DFT results

When substitutional Rh on the Ge site (RhGe) in α-germanium monotelluride is calculated with hybrid DFT (HSE06) (remark: this charge state isn't settled), the d_min(Rh–Te), q = +1 is 2.67 Å, the rhodium displacement from the lattice site in the +1 charge state is 0.30 Å, the d_min(Rh–Ge), q = -1 is 2.39 Å, the rhodium displacement from the lattice site in the -1 charge state is 2.77 Å, the d_min(Rh–Ge), q = -2 is 2.44 Å and the rhodium displacement from the lattice site in the -2 charge state is 2.73 Å.